[HSE] Hf₂ZrO₆ (space group Pbcn): formation energy = -3.60 eV/atom
[GGA-PBEsol] RbBi3O5 (space group Pc): magnetic moment = 0.00 μB/atom
[r²SCAN] ZrPt₅Al(201̄) surface (space group C2/m): surface energy = 2.12 J/m2
[r²SCAN] Ti₄Mo₂N₇ (space group P3̄m1): formation energy = -1.23 eV/atom